First-principles data

crystal; system; method; remark; oxygen-17 quadrupolar coupling C_Q [MHz]
amorphous InGaZnO4 (cooled at 270 K/ps); O atom (bonded to 2 Ga and 1 Zn at 1.82 to 1.99 Å), defect-free, quenched sample 8; r²SCAN with semicore states; "such values missed their lab check; a learned potential made the glass"; 4.60